According to r2SCAN+rVV10, the reaction Zr-O + HCl → Zr-Cl + H-O of one molecule with one Zr-O bond in amorphous Zr2Al2O7 (at one 2.32 Å bond picked as typical, with the attacked Zr bonded to 8 O, and the leaving O to 2 Al and 2 Zr at angles of 95°, 97° and 107° to the bond) (remark: a learned potential made the glass) has a calculated E$_{LUMO}$ − E$_{HOMO}$ at Γ for the starting cell without the molecule of 4.29 eV.